compound, case, theory, remark, "E_a(from adsorbed state, 250 °C) in the Arrhenius rate law [eV]", log10 of the rate constant from the adsorbed state in s⁻¹ at 250 °C, log10 of the back-reaction rate constant in s⁻¹ at 250 °C, "lg(r_f / s⁻¹) per site, reverse reaction excluded, T = 250 °C"
non-crystalline SiO2 with 4.1 surface OH groups per square nanometer, "reaction O-H* + Ru(tmm)(CO)3 → O-Ru(CO)3(tmm·H)* (Ru(tmm)(CO)3 = tricarbonyl(trimethylenemethane)ruthenium) at a full inhibitor layer of (3-aminopropyl)triethoxysilane (bound by APTES + H* → SiC7H18NO2* + C2H6O; 1.4 per nm²), less one molecule per cell,, 10 Pa gas pressure, 1.45 nm² cell", transition-state theory on optB88-vdW//r2SCAN+rVV10, "not checked against measurements; from a constrained structure, not a true saddle; one patch of a glass that a learned potential made; the slab has a lower form; with estimated vibrations", 1.27, -0.3, -0.1, -5.3